According to r2SCAN+U, monoclinic Mg2FeNb2O8 in C2/c (remark: the magnetic order is undecided) has a site magnetic moment (max.) of 3.43 μB, a saturation magnetic polarisation J_s of 0.32 T and an E(lowest non-FM order) − E(FM) of 0.0 meV per magnetic atom.

According to HSE06, CaCdSe2 in R-3m has a calculated min. direct gap of 2.72 eV.

At the r2SCAN+rVV10 level, monoclinic W2TeSeS2 in Cm shows a mass per unit volume of 8.51 g/cm^3 and a cohesive energy of the solid of 5.31 eV per atom.

According to r2SCAN, from the optical spectrum, rhombohedral Zr3Nb2 in R-3m has a ħω_p (Drude) of 4.33 eV.

At the phonons at Γ and the response to a field (r2SCAN+rVV10) level, rhombohedral Cs2NaPt3RhTe6 in R-3m (temperature: 300, bands: hse06, carriers: holes, doping: 19) shows a static dielectric constant used in AMSET of 12.8 and an effective energy of the polar optical phonons of 12 meV.

According to Boltzmann equation in r2SCAN, orthorhombic LuBeCrO4 in Pnma (temperature: 300) has an average relative linewidth ⟨Γ/ω⟩ at 300 K from the r2SCAN phonon Boltzmann equation of 0.87 % and a coherence fraction κ_C/(κ_P + κ_C) at 300 K from r2SCAN BTE calculations of 1.99 %.

At the the Boltzmann equation for a metal (on r2SCAN's electron-phonon coupling, with PBEsol's spin-orbit correction) level, Ta2W2Mo2C3N3 in Imm2 (spin-orbit: if heavy) shows a r2SCAN electron-phonon resistivity at 300 K, SOC-corrected where applicable of 12.35 micro-ohm cm, a minimum over directions of the phonon-limited resistivity ρ at 300 K (r2SCAN, with SOC correction if any) of 8.81 micro-ohm cm, a maximum-to-minimum directional resistivity ratio from r2SCAN with any spin-orbit coupling correction of 3.41, an electronic mean free path ℓ at T = 300 K from r²SCAN, with any spin–orbit coupling correction included of 28.4 nm, an electron Drude lifetime τ_D at T = 300 K from r2SCAN, with spin–orbit correction if any of 49.3 fs and a 300 K resistivity of 8-nm-wide square nanowires from r2SCAN, corrected for spin-orbit interaction where applicable of 22.0 micro-ohm cm.

According to r2SCAN+U, triclinic copper(II) hexafluorotitanate in P-1 has a bulk modulus B of 23 GPa.